Computed values

[ωB97M-V/SMD//B3LYP-D4] second transition state in the aqueous cleavage of the Zn-O bond of Zn(OH)(H2O)2-OSn(OH)3 (a cluster model of an oxide of In, Ga, Zn or Sn, such as IGZO or ITO) by HF, 3 further explicit waters, etchant at 1 mol/L, a path on which the metal first binds the new group; at this point: Zn-O breaks: Zn-O Wiberg bond order (bond to the leaving group) = 0.04
[B2GP-PLYP-D3(BJ)//ωB97X-D3(BJ)] gas-phase dissociative electron attachment e⁻ + MoF5(hmds) → MoF4(hmds)⁻ + F, hmds: bis(trimethylsilyl)amido (remark: not checked against measurements): thermochemical threshold energy at 0 K = 0.84 eV
[optB86b-vdW on r²SCAN geometries] cubic trinickel silicide (Pm-3m, #221), palladium hopping between interstitial positions (remark: not checked against measurements): migration barrier (in all three dimensions) = 1.34 eV, solution energy at the highest saddle (against bulk Pd) = 4.82 eV
[rev-vdW-DF2] bare Ge(100), with buckled dimers (p(2×2)), band of the C-H stretch of CH3 bonded to N (the lower in wavenumber of 2 such; one mode per cell) at the reacting site after the step SiMe3(NMe2) → SiMe3* + NMe2*, 1.3 nm² cell (remark: the product may have lower forms): harmonic wavenumber = 2806 cm-1
[HSE06 (partly with r²SCAN force constants) + T-matrix] alpha-Al2O3 (R-3c), W on Al's site, charge +3 (remark: not checked against measurements; the defect's scattering is probably a little low; a charged defect's resonance can depend on the cell's size): lowest resonant phonon-scattering frequency (sharp or broad, from the scattering phase shifts) = 3.4 THz
[HSE06 + transition-state theory with r²SCAN prefactors] H_i defect in amorphous Ga-Zn oxide, cation ratio Ga:Zn = 2:1, 168-atom supercell, sample 7 (remark: a learned potential made the glass; the activation energy is too high, to judge by measurements): log10 of the defect's diffusivity in cm²/s (charge +1, at 100 °C) = -15.6, log10 of the defect's diffusivity in cm²/s (charge +1, at 200 °C) = -12.9, log10 of the defect's diffusivity in cm²/s (charge +1, at 300 °C) = -11.1, log10 of the defect's diffusivity in cm²/s (charge +1, at 400 °C) = -9.8
[r2SCAN meta-GGA] monoclinic zirconium(IV) oxide, Pb(Zr), overall spin moment 0 μB when the defect charge is 0, 1 μB when it is -1 (remark: one charge is never the lowest (negative U)): mass-weighted displacement ΔQ between the charge states (0/-1) = 1.64 amu^½ Å, largest displacement of an atom between the charge states (0/-1) = 0.14 Å
[rev-vdW-DF2] bare MgO(100), ordered monolayer of the alcohol C8H18O (R-OH → RO* + H*, R = octyl, H* on a surface anion), 3.25 molecules per nm², 2 per cell (remark: not checked against measurements; protons moved, so the layer isn't quite the equation's product): reaction energy per molecule (from the uncoated surface and the gas, negative if favourable) = -1.30 eV, reaction energy per area (from the uncoated surface and the gas, negative if favourable) = -4.2 eV/nm²